{"compound": "a 4-layer stack of WSe2 in AbA BcB CaC BcB stacking", "system": "sites lettered from the bottom, anions in capitals", "method": "rev-vdW-DF2", "remark": "not checked against measurements", "interlayer distance between the facing atomic planes of layers 1 and 2 from the bottom [Å]": 3.182, "interlayer distance between the facing atomic planes of layers 2 and 3 from the bottom [Å]": 3.182, "interlayer distance between the facing atomic planes of layers 3 and 4 from the bottom [Å]": 3.182}